DFT results

PBE gives ordered Sn$_{0.5}$Si$_{0.5}$O$_{2}$ in Cmmm, #65 a hole mass (harmonic mean over directions) of 1.410 m_e.
PBE predicts that Cu4OSe in P-43m has a hole mass (harmonic mean over directions) of 0.455 m_e.
rev-vdW-DF2 predicts that a 2D form of alpha-SnSe (3-layer) (remark: doubtful) has a hole mass (harmonic mean over directions) of 0.216 m_e.
PBE predicts that Hf$_{5}$GeN$_{8}$ in R-3m, #166 has a hole mass (harmonic mean over directions) of 0.631 m_e and an energy of mixing from Ge3N4 and Hf3N4 in the Fd-3m structure of 102.2 meV/atom.
LDA predicts that a 2D form of PbSnO$_{2}$ in P4mm, #99 (1 layer thick) (remark: doubtful) has a hole mass (harmonic mean over directions) of 5.259 m_e.
r2SCAN predicts that a 2D form of PbSeO$_{3}$ has a hole mass (harmonic mean over directions) of 2.134 m_e.
PBE+D3(BJ) predicts that CuAlI$_{4}$ in C2/m, #12 has a hole mass (harmonic mean over directions) of 0.951 m_e, a shear modulus (Hill average) of 10.74 GPa, a Young's modulus (Hill average) of 27.37 GPa and a Poisson's ratio (Hill average) of 0.275.
RPBE predicts that Al$_{2}$B$_{4}$PN$_{5}$ in C222, #21 has a hole mass (harmonic mean over directions) of 0.693 m_e.
PBEsol predicts that ordered Cs$_{0.5}$Rb$_{0.5}$O in Imm2, #44 has a hole mass (harmonic mean over directions) of 1.785 m_e, a shear modulus (Hill average) of 5.30 GPa, a Young's modulus (Hill average) of 14.90 GPa, a Poisson's ratio (Hill average) of 0.405 and a longitudinal speed of sound in a polycrystal of 2.744 km/s.
PBE predicts that Sc2AlGaO6 in R3 (remark: doubtful) has a hole mass (harmonic mean over directions) of 1.075 m_e.
rev-vdW-DF2 predicts that ordered Hf$_{0.5}$Zr$_{0.125}$Ti$_{0.375}$S$_{2}$ in P-3m1, #164 (remark: doubtful: the gap is so narrow that the bands may be inverted) has a hole mass (harmonic mean over directions) of 0.531 m_e.
PBE+D3(BJ) gives Al$_{2}$InGa$_{9}$Se$_{12}$ in P31m, #157 a hole mass (harmonic mean over directions) of 0.261 m_e and an energy of mixing from InGa3Se4 and AlGa3Se4 in the P3m1 structure of -5.275 meV/atom.
LDA gives a 2D form of orthorhombic GeS (3-layer) (remark: doubtful) a hole mass (harmonic mean over directions) of 2.031 m_e.
GLLB-SC gives a sheet of Al4Te2SeS a hole mass (harmonic mean over directions) of 0.240 m_e.
PBE gives Ga4AlP5 in I-4 a hole mass (harmonic mean over directions) of 0.232 m_e, a shear modulus (Hill average) of 50.36 GPa, a Young's modulus (Hill average) of 124.3 GPa, an elastic constant C11 of 135.2 GPa and an elastic constant C12 of 43.91 GPa.
r2SCAN gives ordered Sn$_{0.125}$Ge$_{0.125}$Si$_{0.75}$O$_{2}$ in C2/m, #12 a hole mass (harmonic mean over directions) of 1.335 m_e.
LAK predicts that Au1 K2 O1 Rb1 in No. 123 (remark: doubtful) has a hole mass (harmonic mean over directions) of 1.701 m_e.
PBEsol predicts that ordered Ge$_{1.5}$SnSi$_{0.5}$N$_{4}$ in Pm, #6 (remark: doubtful) has a hole mass (harmonic mean over directions) of 4.469 m_e.
PBE predicts that ordered NaTa$_{0.5}$Nb$_{0.5}$S$_{3}$ in R3, #146 has a hole mass (harmonic mean over directions) of 0.929 m_e and a highest zone-centre vibration of the computed cell of 452.4 cm⁻¹.
r²SCAN+D3(BJ) gives tetragonal Na3SbS4 in P-421c a hole mass (harmonic mean over directions) of 1.051 m_e.
PBE+D3(BJ) gives ordered BiSbSe$_{0.5}$Te$_{2.5}$ in Pm, #6 (remark: doubtful: the gap is so narrow that the bands may be inverted) a hole mass (harmonic mean over directions) of 0.066 m_e.
PBEsol predicts that ordered YTa$_{0.5}$Nb$_{0.5}$O$_{4}$ in P1, #1 has a hole mass (harmonic mean over directions) of 1.835 m_e, a shear modulus (Hill average) of 83.25 GPa, a Young's modulus (Hill average) of 212.2 GPa, a highest zone-centre vibration of the computed cell of 768.5 cm⁻¹ and an energy of mixing from YNbO4 and YTaO4 in the P21 structure of 0.365 meV/atom.
r2SCAN gives Na$_{2}$SbNbO$_{6}$ in Fm-3m, #225 (remark: doubtful) a hole mass (harmonic mean over directions) of 1.507 m_e.
LDA gives ordered Cd$_{0.8}$Zn$_{0.2}$Te in Imm2, #44 a hole mass (harmonic mean over directions) of 0.132 m_e.
PBE+D3(BJ) gives a sheet of MgSn5O6 in Pm (1 layer) (remark: doubtful) a hole mass (harmonic mean over directions) of 4.610 m_e.
r²SCAN+D3(BJ) gives ordered Al$_{0.5}$Ga$_{0.5}$N in R-3m, #166 (remark: doubtful) a hole mass (harmonic mean over directions) of 0.913 m_e.
rev-vdW-DF2 gives a 2D form of WSeTe in Pnnm, #58 (2-layer) a hole mass (harmonic mean over directions) of 0.461 m_e.
r2SCAN predicts that Ga$_{3}$AsP$_{2}$O$_{12}$ in C2, #5 (remark: doubtful) has a hole mass (harmonic mean over directions) of 3.528 m_e.
GLLB-SC predicts that MoSeTe in C2/m has a hole mass (harmonic mean over directions) of 1.629 m_e.
PBEsol predicts that InGaSeTe in C2 has a hole mass (harmonic mean over directions) of 0.436 m_e.
LDA predicts that LaYAl$_{2}$O$_{6}$ in R32, #155 (remark: doubtful) has a hole mass (harmonic mean over directions) of 0.982 m_e.
PBEsol predicts that ordered Hf$_{0.5}$Zr$_{2.5}$N$_{4}$ in R-3m, #166 has a hole mass (harmonic mean over directions) of 0.614 m_e and an energy of mixing from Hf3N4 and Zr3N4 in the Fd-3m structure of -2.952 meV/atom.